Ba3Au2 [R-3, No. 148] was studied in r2SCAN, where its mass per unit volume equals 7.02 g/cc and its E_coh per atom equals 3.25 eV per atom.

Within r2SCAN, a dilute Sn solute in CaF2-type nickel disilicide is found to have a Si-site substitutional solution enthalpy of Sn of 1.30 eV, a Si-site substitutional solution enthalpy of Sn at solute saturation of 1.30 eV and a change in supercell volume on replacing one silicon atom with tin of 11.3 Å3.